Computed values

a mean-field microkinetic model on RPBE//rev-vdW-DF2 (worse than guessing on published processes) run on thermal ALD of TiSi2 on Si-terminated C49-TiSi2(021) (axes a < c < b) using TiF4, SiHCl3 and H2 dosed in that order, doses: 10 Pa for 2 s then 100 Pa for 10 s then 100 Pa for 10 s, with 5 s purges (remark: this model missed its lab check; some by-products' volatility is assumed; no growth of TiSi2; that may be false, as this functional puts deposition too far uphill) finished: net Si deposition per ALD cycle at 100 °C = 0.00 atoms/nm², net Ti deposition per ALD cycle at 100 °C = 0.00 atoms/nm², net Si deposition per ALD cycle at 200 °C = 0.00 atoms/nm², net Ti deposition per ALD cycle at 200 °C = 0.00 atoms/nm², net Si deposition per ALD cycle at 300 °C = 0.00 atoms/nm², net Ti deposition per ALD cycle at 300 °C = 0.00 atoms/nm²
a mean-field microkinetic model on RPBE//rev-vdW-DF2 (worse than guessing on published processes) run on thermal ALD of TiSi on Si-terminated TiSi(210) (axes b < c < a) from Ti(N(CH3)2)3Cp, then SiH2Cl2, doses: 10 Pa for 2 s then 100 Pa for 10 s, with 5 s purges (remark: this model missed its lab check; the model has no sink for the precursor's carbon, so any that stays limits growth; some by-products' volatility is assumed; no growth of TiSi; that may be false, as this functional puts deposition too far uphill) finished: net Si deposition per ALD cycle at 400 °C = 0.00 atoms/nm², net Ti deposition per ALD cycle at 400 °C = 0.00 atoms/nm²